Calculated properties

| crystal | functional | nearest surface Ir distance from adsorbate C [angstrom] | nearest surface Ir distance from adsorbate O [angstrom] | d_max(C-C) within the adsorbate [angstrom] | C–O bond length in the adsorbate [angstrom] |
|---|---|---|---|---|---|
| CCCHCHCHCO adsorbed on Ir(100) | rev-vdW-DF2 | 1.97 | 2.21 | 1.49 | 1.37 |